First-principles data

amorphous SiO<sub>2</sub> film on a β-Ga<sub>2</sub>O<sub>3</sub>(010) substrate, O atom (bonded to 1 Si at 1.59 Å and 1 Ga at 1.82 Å with an angle of 157°; 1.0 Å into the β-Ga2O3 from the interface) in a stack by HSE06 (remark: one small model of the interface) → IAO-derived net atomic charge q(O) in the ground state -0.89 e